DFT results

* cubic AlNaRbCsH$_{6}$ (No. 216), +1% biaxial strain in (001), no Poisson relaxation: PBEsol static relative permittivity 9
* FrLaS2 (P63/mmc), on the lattice of FrLuS2: PBEsol static relative permittivity 12